{"formula": "hydroxylated (111)-oriented slab of bixbyite In2O3 with 3.4 bridged OH groups per nm²", "case": "surface O atom (bonded to H and In, and to In of the adsorbate; 0.8 Å above the adsorbate-free surface's top heavy atom) beside the adsorbed product of the step O-InMe2* + H2O → O-InMe(OH)* + CH4 (earlier: InMe3 binds at O-H and loses Me as CH4), adsorption density 0.56 nm⁻²", "xc": "r2SCAN on r2SCAN+rVV10 geometries", "remark": "the product may have lower forms", "Bader charge on O in the ground state [e]": -1.27, "O Bader charge (core-hole state, incl. hole charge) [e]": -0.80}
{"formula": "4H-SiC", "sg": "P63mc", "case": "Sc on Si's site next to interstitial O, 4H polytype, charge -3, on the Si site with 4 C at 1.88 to 1.89 Å, atom: O with 3 Si at 1.76 to 1.78 Å, 1 Sc at 1.98 Å and 2 C at 2.29 Å, part of the defect", "xc": "r2SCAN", "ground-state Bader charge of O [e]": -1.65}
{"formula": "α-Al2O3 (0001) (hydroxylated, bridging OH: 15.3 nm⁻²)", "case": "O atom (in C4H10O2Sb; bonded to C and Sb; accepting an H bond from O; one of 2 alike) of the adsorbed product of the step O-H* + Sb(OEt)3 → O-Sb(OEt)2* + EtOH, adsorption density 0.73 nm⁻²", "xc": "r2SCAN on r2SCAN+rVV10 geometries", "remark": "the product may have lower forms; less sure, as electrons probably drifted into a level that the hole pulls down", "O Bader charge (core-hole state, incl. hole charge) [e]": -0.72, "adsorbate's uptake of Bader electrons in response to core ionisation (overstates the charge transfer)": 0.18}
{"formula": "bare (-111) surface of monoclinic ZrO2", "case": "surface O atom (bonded to Zr, and to C of the adsorbate; 0.5 Å above the adsorbate-free surface's top heavy atom) beside reacted CF2 (split into CF (on O and Zr) and F (on Zr)), adsorption density 0.75 nm⁻²", "xc": "r2SCAN on r2SCAN+rVV10 geometries", "remark": "other products may be lower", "Bader charge on O in the ground state [e]": -1.26, "O Bader charge (core-hole state, incl. hole charge) [e]": -0.74}
{"formula": "adsorbate-free Cu(111)", "case": "O atom (in C4O4W; bonded to C; one of 4 alike) of the adsorbed product of the step W(CO)5* → W(CO)4* + CO* (earlier: W(CO)6 dissociates at its bond to CO), adsorption density 1.14 nm⁻²", "xc": "r2SCAN on r2SCAN+rVV10 geometries", "remark": "the product may have lower forms", "Bader charge on O in the ground state [e]": -1.14, "O Bader charge (core-hole state, incl. hole charge) [e]": -0.74, "adsorbate's uptake of Bader electrons in response to core ionisation (overstates the charge transfer)": 0.86, "initial-state O 1s CLS range over like atoms (max − min) [eV]": 0.25}
{"formula": "monoclinic HfO2(001) hydroxylated to 7.6 bridged OH groups/nm²", "case": "O atom (bonded to H and C, and to Hf of the surface; donating an H bond to O) of intact adsorbed iPrOH, adsorption density 0.95 nm⁻²", "xc": "r2SCAN on r2SCAN+rVV10 geometries", "Bader charge on O in the ground state [e]": -1.25, "O Bader charge (core-hole state, incl. hole charge) [e]": -0.79, "adsorbate's uptake of Bader electrons in response to core ionisation (overstates the charge transfer)": 0.17}
{"formula": "hydroxylated (111)-oriented slab of bixbyite Y2O3 with 3.1 bridged OH groups per nm²", "case": "O atom (in CH3O3S; bonded to S, and to Y of the surface; one of 3 alike) of the adsorbed product of the step OH* + MeSO3H → O3SMe* + H2O, adsorption density 0.52 nm⁻²", "xc": "r2SCAN on r2SCAN+rVV10 geometries", "remark": "the product may have lower forms", "Bader charge on O in the ground state [e]": -1.39, "O Bader charge (core-hole state, incl. hole charge) [e]": -0.78, "adsorbate's uptake of Bader electrons in response to core ionisation (overstates the charge transfer)": 0.12, "initial-state O 1s CLS range over like atoms (max − min) [eV]": 0.10}
{"formula": "fluorinated wurtzite ZnO(10-10) (F coverage 11.9 nm⁻²)", "case": "surface O atom (bonded to 4 Zn; 1.5 Å below the adsorbate-free surface's top heavy atom) beside reacted SiHCl3 (split into Cl2HSi (on O) and Cl (on Zn)), adsorption density 0.75 nm⁻²", "xc": "r2SCAN on r2SCAN+rVV10 geometries", "remark": "the surface is metastable, as it has a lower form; other products may be lower", "Bader charge on O in the ground state [e]": -1.25, "O Bader charge (core-hole state, incl. hole charge) [e]": -0.79}
{"formula": "pristine MgO(100)", "case": "surface O atom (bonded to 5 Mg, and to Al of the adsorbate; 0.3 Å above the adsorbate-free surface's top heavy atom) beside intact adsorbed AlEt3, adsorption density 0.71 nm⁻²", "xc": "r2SCAN on r2SCAN+rVV10 geometries", "Bader charge on O in the ground state [e]": -1.72, "O Bader charge (core-hole state, incl. hole charge) [e]": -0.99}
{"formula": "zircon (ZrSiO4)", "case": "F-for-O substitution adjacent to a La-for-Zr substitution, charge state 0", "xc": "r2SCAN", "Bader atomic charge at a single O site (distance to defect centre: 2.3 Å) [e]": -1.50, "mean Bader charge on 2 O atoms at 2.5 Å from the defect centre [e]": -1.50, "mean Bader charge on 2 O atoms at 2.6 Å from the defect centre [e]": -1.49, "Bader atomic charge at a single Si site (distance to defect centre: 2.8 Å) [e]": 3.19, "Bader atomic charge at a single Zr site (distance to defect centre: 3.0 Å) [e]": 2.75, "mean Bader charge on 2 O atoms at 3.3 Å from the defect centre [e]": -1.49}
{"formula": "α-quartz SiO2", "sg": "P3221", "case": "Al on Si's site next to interstitial Cu, charge 0", "xc": "r2SCAN", "Bader atomic charge at a single O site (distance to defect centre: 1.3 Å) [e]": -1.58, "Bader atomic charge at a single O site (distance to defect centre: 1.4 Å) [e]": -1.59, "Bader atomic charge at a single O site (distance to defect centre: 2.5 Å) [e]": -1.63, "Bader atomic charge at a single Si site (distance to defect centre: 2.7 Å) [e]": 3.25, "Bader atomic charge at a single Si site (distance to defect centre: 2.8 Å) [e]": 3.25, "Bader atomic charge at a single O site (distance to defect centre: 2.8 Å) [e]": -1.63}
{"formula": "adsorbate-free Co(0001)", "case": "O atom (in CO; bonded to C; one of 2 alike) of the adsorbed product of the step Co(C5H5)(CO)* → Co(C5H5)* + CO* (earlier: CoCp(CO)2 dissociates at its bond to CO), adsorption density 1.19 nm⁻²", "xc": "r2SCAN on r2SCAN+rVV10 geometries", "remark": "the product may have lower forms", "Bader charge on O in the ground state [e]": -1.16, "O Bader charge (core-hole state, incl. hole charge) [e]": -0.73, "adsorbate's uptake of Bader electrons in response to core ionisation (overstates the charge transfer)": 1.01}